DFT-HSE06 run on MoV2SrO8 (space group No. 12) finished: maximum site-projected spin moment = 1.520 Bohr magnetons
DFT-PBEsol run on La2RbTlO4 (space group No. 187) finished: bulk modulus B = 75 GPa
DFT-HSE06 run on Ga2TiCd (space group No. 123) finished: lowest zone-center optical phonon frequency (negative if imaginary) = 115.5 cm-1
DFT-r2SCAN run on CuPtSr2 (space group No. 194), under biaxial strain of +1.5% in the (0001) plane finished: lattice strain perpendicular to the (0001) planes = -0.584 %
DFT-HSE06 run on Ni7Fe5 (space group No. 65) finished: E_form = -0.13 eV atom⁻¹
DFT-PBEsol run on AuW3 (space group No. 223), +1.6% axial strain in the [111] direction finished: E_strained − E_unstrained = 1.454 meV per atom, stress along the uniaxial loading direction (positive for tension) = 2.153 GPa
DD-r2SCANH run on Sr2CPNIBr (space group No. 6), using the Ba2CPNIBr cell parameters finished: theoretical bandgap energy = 4.59 eV
DFT-r2SCAN run on pyrite PdSe2, pressure: 4 GPa finished: cell parameter a = 6.156 Å, density ρ = 7.527 g/cm^3, ⟨d_NN⟩ = 2.450 Å; vs measured: PdSe2 (distorted pyrite-type orthorhombic, Pbca) at ambient pressure: density = 6.77 g/cm³
optB88-vdW run on CaUO4 (space group No. 166) finished: harmonic mean of the directional hole effective masses = 1.764 mₑ
PET-OMat-S (machine-learned potential) run on V2FeSi2 (space group No. 127) (remark: doubtful: it relaxed to a cell whose proportions differ from the given one's by over 8%) finished: elastic tensor component C44 = 138.2 GPa, Hill-averaged Poisson ratio = 0.273, longitudinal wave velocity of the polycrystalline aggregate = 7.542 km/s, polycrystalline transverse sound velocity = 4.218 km/s, Debye characteristic temperature from elastic data = 599.3 K
PET-MAD-S 1.6 (machine-learned potential) run on MgGa2HfN4 (space group P2/m) finished: E_form = -0.92 eV atom⁻¹
rev-vdW-DF2 run on BiSeBr (space group No. 186) finished: bulk modulus B = 22 GPa
WC run on chalcopyrite ZnGeP2 (space group No. 122), under biaxial strain of -1.5% in the (110) plane finished: harmonic mean of the directional hole effective masses = 0.197 mₑ; vs measured: unstrained ZnGeP2 (I-42d): hole mass = 0.5 m_e (260 to 430 K, transport)
PET-OMat-S (machine-learned potential) run on Mg2PbSnS4 (space group P2/m) (remark: without LO-TO splitting) finished: highest Γ-point phonon frequency = 260 cm-1
HSE06+D3(BJ) run on CH8N4O4Te (space group No. 2), under biaxial strain of -2% in the (100) plane finished: theoretical bandgap energy = 4.58 eV
r2SCAN+rVV10 run on MnNb2Se6 (space group C2/m) (remark: not the ground state) finished: mean atomic volume = 22.3 Å³ per atom